Calculated properties

compound  space group  functional  birefringence  refractive index
ZnIn₂SnP₄  I4̄2m  r2SCAN, of the electrons alone, at long wavelengths  0.004  3.185